Calculated properties

BaSrTa2O6 [Amm2, orthorhombic]
functional: GGA-PBEsol
E_f: -2.78 eV/atom

double perovskite Cs2AgInBr6
functional: MACE-MPA-0 (machine-learned potential)
V/N: 35.5 A^3/atom

CrB-type YSi [Cmcm, orthorhombic]
functional: GGA-PBE
density of states within about 0.2 eV of the Fermi energy: 0.529 states/eV per atom
average band velocity magnitude at E_F: 4.313 10⁵ m/s

TiNbSi4 [Amm2, orthorhombic]
functional: GGA-PBEsol
maximum distance from Ti to its first-shell neighbors: 2.773 Å

InGaAl2P4 [P-4m2, tetragonal]
functional: GGA-PBE
C33: 113.8 GPa
C44: 54.56 GPa
Hill-averaged Poisson ratio: 0.260
theoretical Vickers hardness (H_v, empirical model): 6.485 GPa
speed of sound (longitudinal, polycrystalline): 6.238 km s⁻¹
shear sound speed (polycrystalline): 3.555 km s⁻¹

TiS2, two-dimensional structure, keeping the SnS2 lattice
functional: HSE
theoretical energy band gap: 1.54 eV

LiScO2 [P41212, tetragonal]
functional: MACE-MPA-0+D3(BJ) (machine-learned potential)
K_0: 71 GPa

MgNi2-type TiCo2, uniaxial [0001] strain of -2%
functional: MEAM (force field)
elastic strain energy: 3.783 meV per atom
axial stress under uniaxial loading (tensile positive): -5.021 GPa